Calculated properties

When Si3CO8 in No. 5 is calculated with DFT-PBEsol, the average distance from Si to its 4 nearest neighbors is 1.628 Å and the average distance from C to its 4 nearest neighbors is 1.391 Å.
We ran DFT-r2SCAN on Sn2Si3Ge3 in No. 8 and found that its average distance from Si to its 4 nearest neighbors is 2.482 Å and its average distance from Ge to its 4 nearest neighbors is 2.490 Å.
We ran DFT-r2SCAN on TiVSi2C4 in Pm and found that its average distance from Si to its 4 nearest neighbors is 1.894 Å and its average distance from V to its 4 nearest neighbors is 1.950 Å.
When SiGe3O8 in No. 1 is calculated with DFT-r2SCAN, the average distance from Si to its 4 nearest neighbors is 1.620 Å.
When ZnAu2Sr2Si5 in No. 38 is calculated with DFT-PBEsol, the average distance from Si to its 4 nearest neighbors is 2.516 Å.
When Ba8SiGe3O16 in No. 6 is calculated with DFT-HSE06, the average distance from Si to its 4 nearest neighbors is 1.641 Å and the average distance from Ge to its 4 nearest neighbors is 1.755 Å.
We ran DFT-r2SCAN on Si3GeN4O2 in No. 1 and found that its average distance from Si to its 4 nearest neighbors is 1.711 Å.
When SiC3O8 in No. 5 is calculated with DFT-PBEsol, the average distance from Si to its 4 nearest neighbors is 1.645 Å and the average distance from C to its 4 nearest neighbors is 1.395 Å.
We ran DFT-r2SCAN on Ge2SnSi5 in No. 8 and found that its average distance from Si to its 4 nearest neighbors is 2.419 Å and its average distance from Sn to its 4 nearest neighbors is 2.566 Å.
When SiGeN2O in No. 1 is calculated with DFT-r2SCAN, the average distance from Si to its 4 nearest neighbors is 1.710 Å.
We ran r²SCAN+rVV10 on Al2SiGeTe6 in No. 8 and found that its average distance from Si to its 4 nearest neighbors is 2.466 Å and its average distance from Ge to its 4 nearest neighbors is 2.519 Å.
When Os2Ca2Si2C in No. 12 is calculated with DFT-r2SCAN, the average distance from Si to its 4 nearest neighbors is 2.473 Å.
When Ti2La2SiO9 in No. 12 is calculated with DFT-HSE06, the average distance from Si to its 4 nearest neighbors is 1.625 Å.
When SnSi2Ge in Cm is calculated with DFT-r2SCAN, the average distance from Si to its 4 nearest neighbors is 2.461 Å and the average distance from Sn to its 4 nearest neighbors is 2.600 Å.
When Ba2SiTe4 in No. 11 is calculated with DFT-HSE06, the average distance from Si to its 4 nearest neighbors is 2.500 Å.
When Ti2SiO6 in C2 is calculated with DFT-r2SCAN, the average distance from Si to its 4 nearest neighbors is 1.625 Å and the average distance from Ti to its 4 nearest neighbors is 1.812 Å.
When Sn2SiGe5 in No. 8 is calculated with DFT-r2SCAN, the average distance from Si to its 4 nearest neighbors is 2.436 Å and the average distance from Ge to its 4 nearest neighbors is 2.530 Å.